An ordered alloy with Ir on 1 of 16 Mo sites in Mo [Im-3m] (neutral Mo15Ir cell of symmetry Pm-3m) was studied in r²SCAN (remark: good to about 1 Å³), where its (V_alloy − V_host) per Ir atom equals -1.4 Å³.